A Ga atom (neighbours O at 1.82, 1.87, 1.88, 1.93 and 2.21 Å; nearest metal Ga at 2.97 Å; 2.5 Å from the defect) at interstitial H (charge +1; as a hydroxyl; nearest metals In at 2.5 Å, Ga at 2.5 Å, In at 2.6 Å, In at 2.7 Å and Zn at 2.8 Å) in amorphous In-Ga-Zn-O (In:Ga:Zn = 3:1:2) was studied in HSE06 on r2SCAN geometries (remark: such values missed their lab check; a learned potential made the glass), where its quadrupole coupling C_Q of ⁷¹Ga equals 19.1 MHz and its field-gradient asymmetry η equals 0.13. The reaction SiH4(g) → SiH3* + H* (dissociative adsorption; SiH3 goes to the In atom and H to the N atom) at two top atoms that face each other across a trough (bare In and bare N) on clean InN(10-10) (1.61 nm² cell) was studied in r2SCAN+rVV10, where its Si-In distance at the transition state (a bond that the reaction forms) equals 3.18 Å, its H-N distance at the transition state (a bond that the reaction forms) equals 1.49 Å, its Si-H distance at the transition state (a bond that the reaction breaks) equals 1.69 Å and its lower bound on the transition state's imaginary frequency equals 981 cm-1. the reaction WOCl4(g) + 3 HCOOH(g) → W(s) + 3 CO2(g) + 4 HCl(g) + H2O(g) was studied in ωB97M-V with measured sublimation enthalpies (remark: this method missed its lab check), where its reaction enthalpy at 298 K equals -0.13 eV. Within HISS, an oxygen-on-nitrogen antisite (O_N) in sinoite (Si2N2O) (M_tot = 1 μ_B at q = 0, M_tot = 0 μ_B at q = -1, metastable state at q = -1) (remark: one charge is never the lowest (negative U)) is found to have a mass-weighted displacement ΔQ between the charge states (0/-1) of 2.04 amu^½ Å and a largest displacement of an atom between the charge states (0/-1) of 0.32 Å. Within r2SCAN+rVV10, the band of the umbrella of CH3 bonded to Si (2 modes per cell) at the reacting site before the step O-H* + SiMe3(NMe2) → O-SiMe3* + HNMe2 on α-cristobalite SiO2(101) with a trimethylsiloxy grafting density of 2.4 nm⁻² and 2.4 OH groups per nm² (cell area 1.6 nm²) (remark: not checked against measurements; one of several forms of this termination) is found to have an infrared intensity (per cell, field normal to the surface) of 1.7 km/mol. the reaction TiI4* + SiCl3* → TiI3* + SiCl3I* on Si/Ti-terminated Ti5Si3(0001) was studied in harmonic transition-state theory on r2SCAN+rVV10//rev-vdW-DF2 (remark: the same calculation in rev-vdW-DF2 missed its lab check on barriers; run without spin, with rev-vdW-DF2's change with spin added; the program warned about an electronic state; the barrier may be too low, as DFT didn't follow the whole path), where its log10 of the forward rate constant in s⁻¹ (200 °C, per site at unit coverages) equals -5.8, its log10 of the forward rate constant in s⁻¹ (300 °C, per site at unit coverages) equals -2.6, its log10 of the forward rate constant in s⁻¹ (400 °C, per site at unit coverages) equals -0.4 and its log10 of the backward rate constant in s⁻¹ (300 °C, per site at unit coverages) equals -0.2. an O vacancy near the interface of amorphous Al2O3 on monolayer WSe2 (4-coordinated site (all Al) in amorphous Al2O3, 5.8 Å away from interface 1) was studied in HSE06+D3(BJ) (remark: one site in one model; an unsure charge correction; a lower structure may be missing; this method missed its lab check), where its effective correlation energy U (charge +1) equals -1.43 eV. Within TASK on r2SCAN geometries, AlAs (F-43m) with Si replacing 3.12% of the As atoms (6.8×10²⁰ cm⁻³) (periodic dopants in charge state q = 0, undoped lattice parameters from r2SCAN, w/o SOC) (remark: the same calculation in HSE06 missed its lab check) is found to have a computed change in the band gap on doping (between the host-like band edges) of -0.151 eV.